DFT results

bare Co(0001) slab, Al atom (in AlCl; bonded to Cl, and to 3 Co of the surface) of reacted AlCl3 (split into AlCl (on Co) and 2 × Cl (on Co)), 1.19 nm⁻² coverage by RPBE ΔSCF on r2SCAN+rVV10 geometries (remark: not checked against measurements; other products may be lower) → Al 2p3/2 BE shift from Al with 3 bonded Cl neighbors in AlCl3 vapor (WF of the adsorbate-free surface added) -4.60 eV
W(110) (clean surface), reaction HfCpCl3 → C5H4Cl3Hf* + H* (by C-H scission; HfCpCl3 = trichloro(cyclopentadienyl)hafnium) at a full inhibitor layer of butanethiol (bound by BuSH → C4H9* + S* + ½ H2; 2.7 per nm²), 1.48 nm² supercell, gas pressure 10 Pa by transition-state theory on optB88-vdW//r2SCAN+rVV10 (remark: not checked against measurements; the inhibitors move aside, over an unknown barrier; with estimated vibrations) → Arrhenius activation energy Ea with the adsorbed state as initial state, T = 250 °C 1.20 eV, log10 of the rate constant from the adsorbed state in s⁻¹ at 250 °C 0.7, base-10 logarithm of the reverse rate coefficient in s⁻¹ at 250 °C 3.5, base-10 logarithm of the reactive sticking coefficient, 250 °C -9.5
AlN (wurtzite), Y content 16.7% of all cation sites, adjacent basal planes filled in turn by Y, Al40Y8N48 supercell, cell shape and volume relaxed to zero stress by PBEsol → static dielectric constant perpendicular to c at fixed strain 10.14, static k value along c at fixed strain 10.82
amorphous Si3N4 surface with 4.3 NH2 nm⁻² and 4.3 NH nm⁻², reaction N-H* + AlHMe2 → N-AlHMe* + CH4 (AlHMe2 = hydridodimethylaluminium), 1.16 nm² periodic slab model by rev-vdW-DF2//r2SCAN+rVV10 (remark: not checked against measurements; its edge-sharing tetrahedra may be unusually reactive; one patch of a glass that a learned potential made; the slab has a lower form) → reaction energy from the separated reactants to the adsorbed products -2.01 eV, E(separated products) − E(separated reactants) -1.84 eV, gaseous product desorption energy 0.17 eV